Calculated properties

compound & symmetry & method & result \\
\hline
NiRh3Pt4 & I4/mmm & r²SCAN & computed energy band gap 0.00 eV \\
AgSn2Sb2 & C2/m & r2SCAN+rVV10 & absolute value of eQV_zz/h at the antimony nucleus 10.9 MHz; frequency of the uppermost Sb NQR line 2.94 MHz \\